FeNi intermetallic [Pmma, orthorhombic]; r2SCAN with spin–orbit coupling; Fe orbital magnetic moment (spin quantization axis along c): 0.059 μB; m_orb(Fe) for M ∥ a: 0.056 μB
YRu2IrB [P4/mmm]; r2SCAN; η of the EFG at Ru: 0.08
Sr2Ag2ZrS5 (strontium silver zirconium sulfide) [C2/m, monoclinic], holes; r2SCAN with spin–orbit coupling (remark: The undoped crystal's own electrons and holes change the coefficient by 10 μV/K or more up to 10¹⁸ per cm³ at 600 K and up to 10¹⁹ at 900 K, and the second set's often at heavier doping and lower temperature too. Those values, of which some even have their sign reversed, hang on the gap, and on giving electrons and holes the same relaxation time. r2SCAN usually makes a gap too narrow. HSE06 gives these bands a gap of 1.16 eV); thermoelectric power (TEP) at 900 K with doping of 1e+18 per cubic centimetre: -20 μV/K
Ba3NiO4 (barium nickel oxide) [R-3, rhombohedral]; HSE06; calculated bandgap: 3.59 eV
La2IrGa8 intermetallic [P4/mmm, tetragonal], 193Ir Mössbauer parameters; r2SCAN; nuclear quadrupole splitting of Ir: -0.45 mm/s; iridium electric field gradient (V_zz): -2.94 ×10²¹ V/m²; η of the EFG at Ir: 0.00
Nb2O2(SO4)3 [Pna21, orthorhombic], nickel incorporated on the niobium sublattice, 4a (0.12, 0.62, 0.05), allowed μ_i giving the lowest defect ΔH_f; r2SCAN with HSE06 band edges; E_form (E_F at midgap): 3.58 eV
NiIr2 intermetallic [P-3m1, trigonal]; r2SCAN; modulus of the iridium nuclear quadrupole coupling e²Qq/h: 44.5 MHz; highest Ir NQR frequency: 22.3 MHz
Fe4Ir2GaSi (iron iridium gallium silicide) [P-4m2, tetragonal]; r2SCAN with spin–orbit coupling; Ir orbital magnetic moment (spin quantization axis along c): 0.021 μB; Si orbital magnetic moment (spin quantization axis along c): -0.003 μB; m_orb(Ir) for M ∥ a: 0.025 μB; m_orb(Si) for M ∥ a: -0.003 μB
ordered Ba0.5Sr0.5O [R-3m, rhombohedral], strontium vacancy; HSE06; (-/2-) charge transition level above the VBM: 0.70 eV; (-/2-) charge transition level below the CBM: 3.30 eV
Sc(0001) on SiO2(111) (α-cristobalite type); r2SCAN+rVV10; interfacial distance: 0.98 Å
CuGaSeS [I212121, orthorhombic]; GW (G0W0 from r2SCAN); calculated direct band gap: 1.75 eV; calculated E_gap with SO coupling: 1.74 eV; calculated minimum direct band gap with spin-orbit coupling: 1.74 eV [lab value: CuGaSeS (I-42d): optical gap 1.92 eV (absorption), optical gap 1.92 eV (temperature not clearly stated, probably 77 K, absorption)]
Co6OF11 [Amm2]; r2SCAN+U; bulk modulus (K): 119 GPa
amorphous WO3, interstitial Cu, mean over sites; r2SCAN (remark: the same calculation in HSE06 failed its lab check; a learned potential made the glass); (3+/2+) charge transition level above the VBM: 0.22 eV
NbAs(001) [I41md] on an AgGaSe2(110) [I-42d] substrate; r2SCAN+rVV10; interfacial dipole energy: -0.10 eV
SrTcCl6 (strontium technetium chloride) [R-3, rhombohedral]; r2SCAN with spin–orbit coupling; orbital moment per Tc atom for M ∥ [−0.15 −0.25 1]: -0.023 μB; orbital moment per Cl atom for M ∥ [−0.15 −0.25 1]: 0.004 μB; orbital moment per Tc atom for M ∥ [−0.36 1 0.02]: -0.022 μB; orbital moment per Cl atom for M ∥ [−0.36 1 0.02]: 0.004 μB
LaIrSbO [P4/nmm], 193Ir Mössbauer spectrum; r2SCAN; nuclear quadrupole splitting of Ir: 0.83 mm/s; iridium electric field gradient (V_zz): 5.38 ×10²¹ V/m²; η of the EFG at Ir: 0.00
alphaII-VO(PO4), niobium incorporated on the vanadium sublattice, at the chemical potential limit most favorable to the defect; r2SCAN+rVV10 with HSE06 band edges; E_form (E_F at midgap): 0.62 eV
amorphous HfO2, Ca on Hf's site; HSE06 (remark: this method failed its lab check; a learned potential made the glass); site-to-site standard deviation of the ε(0/-1) transition level relative to the valence band maximum: 0.36 eV; site-to-site standard deviation of the ε(-1/-2) transition level relative to the valence band maximum: 0.22 eV; site-to-site standard deviation of the ε(0/-2) transition level relative to the valence band maximum: 0.20 eV
CaAuInGa [Cmc21]; r2SCAN; gold electric field gradient (V_zz): -8.29 ×10²¹ V/m²; η of the EFG at Au: 0.36
Ni5GeSe2 [I4/mmm, tetragonal]; r2SCAN with spin–orbit coupling; magnetocrystalline anisotropy energy per unit volume: -0.15 MJ/m³; magnetocrystalline anisotropy (MCA): -0.026 meV per magnetic atom
La3AsPO [P21/m, monoclinic]; r2SCAN+rVV10; arsenic electric field gradient (V_zz): 4.06 ×10²¹ V/m²; η of the EFG at As: 0.08; modulus of the arsenic nuclear quadrupole coupling e²Qq/h: 30.6 MHz; highest As NQR frequency: 15.3 MHz; phosphorus electric field gradient (V_zz): 1.21 ×10²¹ V/m²; η of the EFG at P: 0.68
K2TiO3 (potassium titanium oxide) [Cmcm, orthorhombic], hydrogen interstitial; DD-RSH-CAM; (+/-) charge transition level above the VBM: 5.29 eV; (+/-) charge transition level below the CBM: 2.16 eV
LiLa4AuO8 (lithium lanthanum gold oxide) [Cmmm, orthorhombic]; r2SCAN; gold electric field gradient (V_zz): 23.7 ×10²¹ V/m²; η of the EFG at Au: 0.00
AlCrV2O6 (aluminum chromium vanadium oxide) [R3, rhombohedral]; GW (G0W0 from r2SCAN); calculated direct band gap: 0.89 eV; calculated E_gap with SO coupling: 0.82 eV; quasiparticle residue at the top of the valence band: 0.58; Z(CBM): 0.58